Computed values

When the Mn_{i} defect in ordered Ga0.5Al0.5Sb (P-4m2) (ordered phase of the alloy) is calculated with DFT-HSE06 (remark: a lower state may be missing; this method missed its lab check on levels), the zero-phonon line energy E_ZPL for capture of a hole by the defect with charge +1 is 0.62 eV, the relaxation energy for hole capture in charge state +1 is 0.15 eV, the average vibrational quantum for hole capture by a center of charge +1 is 23 meV, the lower limit on the Huang–Rhys factor for hole capture by a center of charge +1 is 6.7, the classical nonradiative hole-trapping barrier (defect charge +1 before capture) is 0.36 eV and the peak emission energy E_em for hole capture at charge +1 (if radiative) is 0.47 eV. When the Ca_{Ga} defect in ordered Ga0.125Al0.875N (Cm) (ordered phase of the alloy) is calculated with DD-RSH-CAM (remark: a lower state may be missing; this method missed its lab check on levels), the ZPL position for electron capture by a center of charge 0 is 4.32 eV, the Franck-Condon shift d_FC for capture of an electron by a center of charge 0 is 0.85 eV, the average vibrational quantum for electron capture by a centre of charge 0 is 74 meV, the lower limit of the Huang-Rhys parameter for electron capture at q = 0 is 11.5, the classical electron capture barrier ΔE_b (initial charge 0) is 3.54 eV and the E_em (radiative e⁻ capture, initial charge 0) is 3.47 eV. We ran DD-RSH-CAM on the Ir_{Li} defect in rhombohedral lithium niobate (R3c) and found that its ZPL position for electron capture by a center of charge +3 is 3.35 eV, its Franck-Condon shift d_FC for capture of an electron by a center of charge +3 is 0.98 eV, its average vibrational quantum for electron capture by a centre of charge +3 is 79 meV, its lower limit of the Huang-Rhys parameter for electron capture at q = +3 is 12.4, its classical electron capture barrier ΔE_b (initial charge +3) is 1.45 eV and its E_em (radiative e⁻ capture, initial charge +3) is 2.38 eV. We ran r²SCAN with HSE06 band edges on the Ti_{La} defect in rhombohedral lanthanum aluminate (R-3c) (remark: this method missed its lab check on levels) and found that its zero-phonon line energy E_ZPL for capture of a hole by the defect with charge 0 is 2.70 eV, its relaxation energy for hole capture in charge state 0 is 1.03 eV, its average vibrational quantum for hole capture by a center of charge 0 is 64 meV, its lower limit on the Huang–Rhys factor for hole capture by a center of charge 0 is 16.1, its classical nonradiative hole-trapping barrier (defect charge 0 before capture) is 0.68 eV and its emission bandwidth at room temperature for hole capture by a center of charge 0 is 0.66 eV. When the Ti_{i} defect in normal spinel magnesium aluminate is calculated with DFT-HSE06 (remark: a lower state may be missing; this method missed its lab check on levels), the zero-phonon line energy E_ZPL for capture of a hole by the defect with charge +2 is 4.19 eV, the relaxation energy for hole capture in charge state +2 is 1.39 eV, the average vibrational quantum for hole capture by a center of charge +2 is 86 meV, the lower limit on the Huang–Rhys factor for hole capture by a center of charge +2 is 16.1, the classical nonradiative hole-trapping barrier (defect charge +2 before capture) is 1.41 eV and the peak emission energy E_em for hole capture at charge +2 (if radiative) is 2.80 eV. We ran r²SCAN with HSE06 band edges on the B_{i} defect in ordered In0.25Al0.75P (P-43m) (ordered phase of the alloy) (remark: a lower state may be missing) and found that its zero-phonon line energy E_ZPL for capture of a hole by the defect with charge 0 is 1.71 eV, its relaxation energy for hole capture in charge state 0 is 0.14 eV, its average vibrational quantum for hole capture by a center of charge 0 is 51 meV, its lower limit on the Huang–Rhys factor for hole capture by a center of charge 0 is 2.8, its classical nonradiative hole-trapping barrier (defect charge 0 before capture) is 4.21 eV and its emission bandwidth at room temperature for hole capture by a center of charge 0 is 0.23 eV. We ran DD-RSH-CAM on the Bi_{Mo} defect in 2H-molybdenum diselenide (remark: not converged with the cell's size; this method missed its lab check on levels) and found that its ZPL position for electron capture by a center of charge 0 is 0.88 eV, its Franck-Condon shift d_FC for capture of an electron by a center of charge 0 is 0.03 eV, its E_em (radiative e⁻ capture, initial charge 0) is 0.85 eV and its emission FWHM at room temperature for electron capture in charge state 0 is 0.09 eV. We ran DFT-HSE06 on the Cr_{Zr} defect in zircon-type ZrSiO4 (remark: this method missed its lab check on levels) and found that its zero-phonon line energy E_ZPL for capture of a hole by the defect with charge -2 is 4.37 eV, its relaxation energy for hole capture in charge state -2 is 1.50 eV, its average vibrational quantum for hole capture by a center of charge -2 is 61 meV, its lower limit on the Huang–Rhys factor for hole capture by a center of charge -2 is 24.4, its classical nonradiative hole-trapping barrier (defect charge -2 before capture) is 1.38 eV and its peak emission energy E_em for hole capture at charge -2 (if radiative) is 2.87 eV. We ran r²SCAN+rVV10 with HSE06 band edges on the Ir_{Mg} defect in ordered Mg0.75Cd0.25Te (P-43m) (ordered phase of the alloy) and found that its ZPL position for electron capture by a center of charge +1 is 1.88 eV, its Franck-Condon shift d_FC for capture of an electron by a center of charge +1 is 0.30 eV, its average vibrational quantum for electron capture by a centre of charge +1 is 19 meV, its lower limit of the Huang-Rhys parameter for electron capture at q = +1 is 16.1, its classical electron capture barrier ΔE_b (initial charge +1) is 2.07 eV and its emission FWHM at room temperature for electron capture in charge state +1 is 0.30 eV. When the Au_{In} defect in ordered In0.25Al0.75As (P-43m) (ordered phase of the alloy) is calculated with DFT-HSE06, the zero-phonon line energy E_ZPL for capture of a hole by the defect with charge -2 is 1.11 eV, the relaxation energy for hole capture in charge state -2 is 0.19 eV, the average vibrational quantum for hole capture by a center of charge -2 is 29 meV, the lower limit on the Huang–Rhys factor for hole capture by a center of charge -2 is 6.4, the classical nonradiative hole-trapping barrier (defect charge -2 before capture) is 1.15 eV and the peak emission energy E_em for hole capture at charge -2 (if radiative) is 0.92 eV. We ran DFT-HSE06 on the Sr_{In} defect in ordered In0.75Al0.25As (P-43m) (ordered phase of the alloy) (remark: a lower state may be missing; a charge may not be stable; not checked against measurements) and found that its ZPL position for electron capture by a center of charge 0 is 0.78 eV, its Franck-Condon shift d_FC for capture of an electron by a center of charge 0 is 0.21 eV, its average vibrational quantum for electron capture by a centre of charge 0 is 19 meV, its classical electron capture barrier ΔE_b (initial charge 0) is 0.37 eV, its E_em (radiative e⁻ capture, initial charge 0) is 0.56 eV and its emission FWHM at room temperature for electron capture in charge state 0 is 0.25 eV. When the Sr_{Si} defect in silicon carbodiimide nitride (Aea2) is calculated with r²SCAN with HSE06 band edges + a polaron self-interaction correction, the ZPL position for electron capture by a center of charge -1 is 3.33 eV, the Franck-Condon shift d_FC for capture of an electron by a center of charge -1 is 0.98 eV, the average vibrational quantum for electron capture by a centre of charge -1 is 93 meV, the classical electron capture barrier ΔE_b (initial charge -1) is 1.42 eV and the emission FWHM at room temperature for electron capture in charge state -1 is 0.73 eV.